Calculated properties

Within r²SCAN+rVV10, a free-standing (100) slab of tetragonal (P42/nmc) ZrO2 with 6 cation layers (pristine surface, indexed using lattice parameters 3.6, 3.6 and 5.2 Å) (remark: not checked against measurements; the film left that phase as it relaxed, and what it became depends on the search) is found to have an excess stress per face along the cell's 5.20 Å edge (positive if tensile) of -5.28 N/m, an excess stress per face perpendicular to the cell's 5.20 Å edge (positive if tensile) of 7.91 N/m and a magnitude of the shear excess stress per face along the cell's 5.20 Å edge of 0.04 N/m.